Task: estimate the PET-OMAD-S (machine-learned potential) result for TlMgCl3 in P63/mmc.
Answer: mean atomic volume 24.8 Å^3/atom

Task: estimate the PBE result for a (11-20) film of NiTe (about 8 Å thick, with Se for the outermost Te).
Answer: electron work function 4.84 eV